First-principles data

orthorhombic perovskite SrTcO₃ (Pnma, #62) / DFT (r2SCAN) / highest magnetic moment on any atom 1.49 μ_B / magnetic polarization J 0.00 T / FM stabilisation energy against the most favourable competing order -349 meV per magnetic atom [observed: ordered moment 2.13 μB (orthorhombic perovskite, for Tc, 4 K)]
GdAl₂₃Si₆O₄₈ (Pm, #6) / PBE0 (remark: the magnetic order is undecided) / highest magnetic moment on any atom 6.81 μ_B / magnetic polarization J 0.11 T
L21 Co₂CrAl / DFT (r2SCAN) / highest magnetic moment on any atom 1.53 μ_B / magnetic polarization J 0.77 T / absolute spin polarisation at the Fermi level 97 % / FM stabilisation energy against the most favourable competing order 33 meV per magnetic atom [observed: saturation moment per atom 0.325 μB (low temperature compared to Tc, SQUID magnetometry)]
Fe₅Pt₂ (I4/mmm, #139) / DFT (r2SCAN) (remark: the magnetic order is undecided) / highest magnetic moment on any atom 3.13 μ_B / magnetic polarization J 0.00 T / absolute spin polarisation at the Fermi level 0.00 % / FM stabilisation energy against the most favourable competing order -3 meV per magnetic atom